Computed values

At the r2SCAN level, Hf6CuGa2 (space group P-62m) shows a density of states within about 0.4 eV of the Fermi energy of 0.823 states/eV per atom. At the r2SCAN+SOC level, a neutral H interstitial in Nb4Ru (space group P-1) (35-atom cell) shows a density of states within about 0.4 eV of the Fermi energy of 0.707 states/eV per atom. According to r2SCAN+SOC, Sc2Ge (space group P4/nmm) has a density of states within about 0.4 eV of the Fermi energy of 0.693 states/eV per atom. According to HSE06, LaPdSiGe (space group Amm2) has a density of states within about 0.4 eV of the Fermi energy of 0.333 states/eV per atom and a mixing energy relative to LaPdGe2 and LaPdSi2 in the Cmcm structure of 10.47 meV/atom. According to OFR2, a neutral Ca-on-Sn antisite in Ca4SnP (space group P4/mmm) (periodic cell with 24 atoms) has a density of states within about 0.4 eV of the Fermi energy of 0.578 states/eV per atom. According to optB88-vdW, a neutral Rh-on-Au antisite (next to 5 Au and 5 Hf) in Hf2RhAu3 (space group P4mm) (periodic cell with 24 atoms) has a density of states within about 0.4 eV of the Fermi energy of 0.393 states/eV per atom. According to vdW-DF-cx, ordered Zr0.5Ti1.5Mn (space group P4/mmm) has a density of states within about 0.4 eV of the Fermi energy of 1.191 states/eV per atom. According to N12, Nb2CuZn3 (space group P63/mmc) has a density of states within about 0.4 eV of the Fermi energy of 0.894 states/eV per atom. At the r2SCAN level, Ni substituting for Al in YbAl2 (space group Fd-3m) (1 in 16) (remark: doubtful) shows a density of states within about 0.4 eV of the Fermi energy of 3.027 states/eV per atom. At the PBEsol level, a neutral vacant Co site in W2IrCo (space group P4/mmm) (periodic cell with 32 atoms) shows a density of states within about 0.4 eV of the Fermi energy of 0.658 states/eV per atom. According to PBEsol, La2NiCuSi4 (space group Amm2) has a density of states within about 0.4 eV of the Fermi energy of 0.318 states/eV per atom. At the PBEsol level, a Sn-on-Ge substitution in GdNiAl4Ge2 (space group R-3m) (1 in every 8 substituted) shows a density of states within about 0.4 eV of the Fermi energy of 0.295 states/eV per atom, a spin polarization around the Fermi energy of -11.61 %, a total magnetization of the cell of 27.71 μ_B and a highest spin moment of any atom of 6.953 μ_B. According to PBEsol, neutral H in an interstitial position in Pd12Au3Sb (space group P4/mmm) (periodic cell with 32 atoms) has a density of states within about 0.4 eV of the Fermi energy of 1.027 states/eV per atom. According to r2SCAN+SOC, a neutral vacant vanadium site (site 3 of 4) in V15Ru (space group Pm-3m) (periodic cell with 32 atoms) has a density of states within about 0.4 eV of the Fermi energy of 1.325 states/eV per atom. At the BEEF-vdW level, a neutral vacant B site in PuReB2 (space group Pnma) (periodic cell with 32 atoms) shows a density of states within about 0.4 eV of the Fermi energy of 1.336 states/eV per atom, a spin polarization around the Fermi energy of -0.53 %, a total magnetization of the cell of 0.293 μ_B and a highest spin moment of any atom of 4.577 μ_B. At the HSE06 level, a Te-on-As substitution in In3AlN3As (space group Pm) (1 in every 4 substituted) shows a density of states within about 0.4 eV of the Fermi energy of 0.088 states/eV per atom.